{"formula": "La2AuZnSi2", "sg": "P-6m2", "case": "(11-20) surface plane, 6.4 Å thick film", "xc": "r2SCAN", "mean density of states in a window of roughly ±0.2 eV centred on EF [states/eV per atom]": 0.506}
{"formula": "LiAg3Ru2O6", "sg": "C2/m", "case": "(010) surface plane, 8.9 Å thick film", "xc": "PBEsol", "mean density of states in a window of roughly ±0.2 eV centred on EF [states/eV per atom]": 0.457, "spin polarisation near the Fermi level [%]": -8.00, "maximum atom-resolved spin moment [μ_B]": 0.853}